| Formula | Symmetry | System | Method | Remark | Result |
|---|---|---|---|---|---|
| an O vacancy near the interface of amorphous La2O3 on amorphous SiO2 | - | 4.6 Å into the amorphous SiO2 from interface 2, at a site bonded to 2 Si, Fermi level at the VBM of amorphous La2O3, against O2 molecules | DFT-r2SCAN | one site in one model; the defect moves or rebonds away from this site; not converged with the cell's size; an unsure charge correction; not checked against measurements | formation energy (q = +2) -0.23 eV |
| the reaction Rh(acac)3* → Rh(CH3C(O)CHC(CH2)O)(acac)2* + H* on Rh(111) precovered with 15.9 Zn per nm² | - | 1.57 nm² cell, acac: acetylacetonate | optB88-vdW//rev-vdW-DF2 | the same calculation in rev-vdW-DF2 missed its lab check on clean surfaces' barriers; it binds differently on the clean surface | transition-state energy relative to that on the clean surface, both referenced to the gas phase 3.04 eV |
| polar orthorhombic (Pca21) ZrO2 with Y on 6.25% of the cation sites and Cl on 3.12% of the anion sites | - | stress-free, one quasi-random Zr30Y2O62Cl2 cell | DFT (LDA) | not checked against measurements | lattice constant a 5.254 angstrom; cell length b 5.065 angstrom; c 5.066 angstrom |
| 4H-SiC | P63mc | Al on Si's site next to vanadium (V, which isn't a vacancy) on Si's site, 4H polytype, charge -1, spin 1/2, on the hexagonal site of Si and the quasi-cubic site of Si, about Cs symmetry | r2SCAN on HSE06 geometries | - | spin population summed over all Al atoms 0.00 electrons; spin population summed over all C atoms -0.06 electrons; spin population summed over all Si atoms 0.08 electrons; spin population summed over all V atoms 0.98 electrons |
| gaseous Mg(C5Me5)(C2H12B2N)(thf) (C2H12B2N has SMILES [BH3-][N+]([BH3-])(C)C) | - | from the crystal structure (P21/c, Z = 4, primitive cell) | rev-vdW-DF2 | - | dipole moment 5.32 D; lowest vibrational frequency in the harmonic approximation 18 1/cm; mean Mg–O bond distance 2.162 angstrom; mean Mg–C bond distance 2.372 angstrom; mean Mg–B bond distance 2.479 angstrom |
| monoclinic ZrO2 | P21/c | Rh on Zr's site, charge 0, spin 1/2, about C1 symmetry, nucleus: Zr with 7 O at 2.07 to 2.27 Å, 3.61 Å from the atom with the most spin | r2SCAN on HSE06 geometries | hardly checked against measurements for such a metal; the isotropic part lacks core polarization; in a test radical the isotropic part was over 25% off the all-electron value | ⁹¹Zr dipolar hyperfine term T (A∥ = a<sub>iso</sub> + 2T) -1.10 MHz |
| hexagonal Ru | P6<sub>3</sub>/mmc | fully relaxed (10-11)[-12-10] shear deformation | DFT-r2SCAN | past the first instability in r2SCAN | change in volume when sheared to 14% strain 1.2 %; change in volume when sheared to 17.5% strain 1.9 %; change in volume when sheared to 18.8% strain 2.2 %; change in volume when sheared to 21% strain 2.6 %; change in volume when sheared to 24.5% strain 3.1 % |
| elementary step Si<sub>2</sub>H<sub>6</sub>* + F* → SiH<sub>3</sub>SiH<sub>2</sub>* + HF* on HfSi(210) with Si termination (b < c < a setting) | - | - | rev-vdW-DF2 | not checked against measurements; an adsorbate has partly split | surface reaction energy ΔE, each adsorbate in its own cell 1.14 eV |
| a-InGaZnO (In:Ga:Zn = 2:1:3) | - | Zn atom (bonded to 4 O; 3.79 Å from the defect) at an O vacancy (charge 0; the missing O was bonded to 1 In, 1 Ga and 2 Zn; nearest metals Zn at 1.6 Å, Zn at 1.6 Å, In at 2.0 Å, Ga at 2.3 Å and Zn at 3.3 Å) | HSE06 on r2SCAN geometries | such values missed their lab check; a learned potential made the glass | nuclear quadrupole coupling constant C_Q of ⁶⁷Zn 19.4 MHz |
| Pt4 cluster adsorbed on monolayer MoSe<sub>2</sub> | - | lowest-energy structure found, unreacted with the surface | r2SCAN+rVV10 | this method missed its lab check | E<sub>b</sub>/n relative to isolated adatoms (positive = attractive) 0.90 eV; detachment energy of one atom to an isolated adatom 1.93 eV; energy per atom above the bulk-metal reference 2.24 eV; energy released per atom on forming the adsorbed cluster from free gas-phase atoms (positive if exothermic) 3.87 eV; fragmentation energy into adsorbed clusters of 2 and 2 atoms 3.13 eV |
| cubic PtAl | P2<sub>1</sub>3 | freestanding (100) thin film (t = 1.22 nm), 10 atomic layers, Al/Pt termination on both surfaces, each cut 0.92 Å above the next Al/Pt layer, ordered Cl adlayer on the top surface at 4.2 atoms/nm², T = 300 K, transport along the lower-conductance in-plane <100> direction | RPBE on rescaled r2SCAN geometries | not checked against measurements | ballistic-limit G/W (chemical potential shift Δμ = -0.2 eV) 5.43 G₀/nm; ballistic-limit G/W (chemical potential shift Δμ = -0.1 eV) 3.76 G₀/nm; ballistic-limit G/W (chemical potential shift Δμ = +0.1 eV) 4.59 G₀/nm; ballistic-limit G/W (chemical potential shift Δμ = +0.2 eV) 4.61 G₀/nm |
| Ga(C<sub>2</sub>H<sub>5</sub>)<sub>3</sub> + In(CH<sub>3</sub>)<sub>3</sub> → Ga(C<sub>2</sub>H<sub>5</sub>)<sub>2</sub>(CH<sub>3</sub>) + In(C<sub>2</sub>H<sub>5</sub>)(CH<sub>3</sub>)<sub>2</sub> (gas-phase ligand exchange) | - | - | ωB97X-D3(BJ) | - | Ga–C interatomic distance for the bond that reacts in the first reactant 1.98 angstrom; Mayer's bond order for the reacting gallium-carbon bond in the first-listed reactant 1.01; Ga Hirshfeld charge (first reactant) 0.50 e; d(In–C) of the reacting bond in the second reactant 2.15 angstrom; Mayer bond order of the second reactant's reacting indium–carbon bond 1.03; Hirshfeld charge on In in the second reactant 0.60 e |
| m-HfO<sub>2</sub> | - | complex of Hf-site Ti and an interstitial N atom (Ti<sub>Hf</sub>–N<sub>i</sub>), charge +2, spin 1/2, about C1 symmetry, nucleus: Hf with 7 O at 2.03 to 2.43 Å, 3.23 Å from the atom with the most spin | r2SCAN on HSE06 geometries | - | local spin population from Voronoi analysis 0.009 electrons |
| atomic N adsorbed on GaAs(100)-(2×2), ending in As dimers with one H each | - | coverage 0.78 per nm², reacted: NH (with H from the surface, on As and Ga) | ωB97M-V//r2SCAN+rVV10 | not checked against measurements; other products may be lower | ΔE<sub>ads</sub>, reactive, from the gas phase (exothermic < 0) -4.41 eV |
| gas-phase adduct of InClI<sub>2</sub> with HI preceding protonolysis to InI<sub>3</sub> and HCl | - | S = 0 | PW6B95-D3(BJ)//ωB97X-D3(BJ) | not checked against measurements | ΔH_298 with respect to the isolated reactants -24.2 kJ mol⁻¹ |
| Al(dmap)(CH3)2 adsorbed on Al/Cu-terminated θ-CuAl2(101) | - | dmap: 1-dimethylamino-2-propoxide | optB88-vdW//rev-vdW-DF2 | the same calculation in rev-vdW-DF2 missed its lab check on binding energies | adsorption free energy in the harmonic approximation at 200 °C and 10 Pa -0.18 eV; adsorption free energy in the harmonic approximation at 300 °C and 10 Pa 0.10 eV; adsorption free energy in the harmonic approximation at 400 °C and 10 Pa 0.37 eV |